DFT results

HSE run on In3Sc2YN6 (Pmmm) finished: calculated widest gap near the Fermi level = 1.181 eV, calculated gap between filled and empty levels = 1.181 eV
DFT-LDA run on W4MoS7Se3 (Cm) (remark: doubtful) finished: electron effective mass = 0.58 electron masses